In₂Ga₂P₃As (space group Cc) was studied in r2SCAN, where its energy per atom referenced to the Cmm2 atomic arrangement equals 6.748 meV atom⁻¹.

C9H3BCl4F2N2 (space group P-1) (at 1.5 GPa) was studied in r2SCAN+D4 (remark: doubtful), where its hole effective mass mh* harmonically averaged over directions equals 2.270 mₑ.